r²SCAN predicts that polar orthorhombic (Pca21) HfO2 with La on 6.25% of the cation sites and Nb on 6.25% of the cation sites ((001) film at 0% biaxial strain, one quasi-random Hf28La2Nb2O64 cell, lowest unconstrained path found for polarization reversal in 32 formula units) (remark: not checked against measurements) has a ΔE<sub>sw</sub> (switching barrier) of 42.1 meV per formula unit.
G0W0@ωB97X-D3(BJ)//ωB97X-D3(BJ) predicts that gaseous Mo(C4H6)(CO) (name: (butadiene)(carbonyl)molybdenum) (remark: not checked against measurements) has an electron binding energy of occupied level 7, numbered downward from the highest with degenerate levels taken together of 13.8 eV, an electron binding energy of occupied level 8, numbered downward from the highest with degenerate levels taken together of 14.0 eV, an electron binding energy of occupied level 9, numbered downward from the highest with degenerate levels taken together of 14.0 eV, an electron binding energy of occupied level 10, numbered downward from the highest with degenerate levels taken together of 14.1 eV, an electron binding energy of occupied level 11, numbered downward from the highest with degenerate levels taken together of 14.8 eV and an electron binding energy of occupied level 12, numbered downward from the highest with degenerate levels taken together of 16.6 eV.
rev-vdW-DF2 predicts that ZrF* decomposition into Zr* and F* on the Al-terminated (110) surface of D0₂₃-structured ZrAl<sub>3</sub> (remark: this method missed its lab check) has a transition-state energy relative to the adsorbed reactant of 1.42 eV.
rev-vdW-DF2 predicts that solid Gd(C12H22NO2)3 (C12H22NO2 has SMILES CCC(C=C([O-])C(C)(C)C)=NCCOC) (hypothetical molecular crystal isostructural with its neodymium counterpart, space group P-1, 2 formula units per primitive cell) has a lowest optical phonon frequency at q = 0 of 25 cm^-1.
r2SCAN+rVV10 predicts that the etch reaction MnCl2(s) + HI(g) → MnClI(g) + HCl(g) of bulk solid phase of MnCl<sub>2</sub> (R-3m) has a ΔE<sub>overall</sub> per atom removed of 2.18 eV.
GGA-PBEsol gives polar Pca2₁ Hf<sub>0.5</sub>Zr<sub>0.5</sub>O<sub>2</sub> with cation-site fractions of 6.25% Si and 6.25% Ce (zero external stress, random alloy modelled by one Hf<sub>14</sub>Zr<sub>14</sub>Si<sub>2</sub>Ce<sub>2</sub>O<sub>64</sub> SQS) (remark: not checked against measurements) a bulk modulus K (VRH) of 178 GPa and a G<sub>VRH</sub> of 81 GPa.
r2SCAN+rVV10 predicts that the etch step *SnF2 + HF(g) → *SnF2-F + H (on 1 O) (HF splitting its H-F bond; once the site has reacted with 2 HF) on adsorbate-free rutile SnO<sub>2</sub>(110) (A<sub>cell</sub> = 1.29 nm²) (remark: sensitive to the slab's thickness; charges from the smooth valence density) has a total Bader charge of the atoms that came from the gas (after the step, with any gaseous product gone) of -0.08 e.
DD-PBE0 on HSE06 geometries predicts that the Ba-F pair (Ba<sub>Hf</sub>–F<sub>O</sub>) in m-HfO<sub>2</sub> (charge 0, spin 1/2, on the O site with 3 Hf at a mean 2.08 Å, about C1 symmetry, nucleus: O with 3 Hf at 2.05 to 2.11 Å, 2.66 Å from the atom with the most spin) (remark: this charge is never the stable one) has an isotropic ¹⁷O HFCC of -5.94 MHz, a ¹⁷O anisotropic HFCC A<sub>aniso</sub> (A∥ = A<sub>iso</sub> + 2A_aniso) of -4.17 MHz, a ¹⁷O quadrupole coupling constant of -0.69 MHz and a net unpaired spin inside the atomic Voronoi polyhedron of 0.023 electrons.